DLPNO-CCSD(T)/CBS//B3LYP-D4 plus ωB97M-V/SMD solvation predicts that the reaction HF + GeH2(GeH3)2 → GeHF(GeH3)2 + H2 in aqueous solution (1 M in pure H2O, no dissociation, no explicit solvent waters) (remark: checked against only a few measurements; the continuum hydrates HF too weakly) has a G(products) − G(reactants) at 25 °C of -19.0 kJ/mol.